bare β-Si3N4(0001), F atom (bonded to Si of the surface; F-surface Si 1.58 Å; one of 2 alike) of the adsorbed product of the step WF5* → WF4* + F* (earlier: WF6 dissociates at its bond to F), coverage 0.67 per nm²; r2SCAN ΔSCF on r2SCAN+rVV10 geometries (remark: its lab check passed, but had no case like this; the surface is metastable, as it has a lower form; the product may have lower forms); F 1s core-level binding energy (CLBE, from the surface's pre-adsorption vacuum level, aligned to one measured peak) 691.59 eV